DFT results

compound, system, functional, remark, photon energy at which the O K-edge absorption cross section first reaches 0.25 Mb [eV], "E_centroid (O K-edge XAS, 528–548 eV) [eV]", energy of the 1st of 3 peaks in the oxygen K-edge X-ray absorption spectrum [eV], energy of the 2nd of 3 maxima in the oxygen K-edge X-ray absorption spectrum [eV], position of the 3rd of 3 oxygen K-edge X-ray absorption peaks [eV]
amorphous InGaZnO4 of low density (5.24 g/cm³), "O atom (neighbours Ga at 1.85 Å (which has 4 O), Ga at 1.99 Å (5 O), In at 2.23 Å (6 O), In at 2.47 Å (5 O); 3.33 Å from the defect) at an O vacancy (charge +2; the missing O was bonded to 2 Ga and 1 Zn; nearest metals Zn at 2.3 Å, Ga at 2.5 Å, Ga at 2.7 Å, In at 3.3 Å and Ga at 3.8 Å), 1 eV broadening, energy scale calibrated to ZnO's measured peak", r2SCAN with half a core hole, such values missed their lab check; a learned potential made the glass; includes a lasting rearrangement of the glass, 532.03, 539.11, 534.6, 537.6, 541.2